DFT results

At the PBEsol level, the N_O defect (next to 2 Ru and 1 W) in tetragonal O4 Ru1 W1 (space group P4̄2₁m, No. 113) (substituted fraction x = 1/16) shows a substitution energy of 1.90 eV.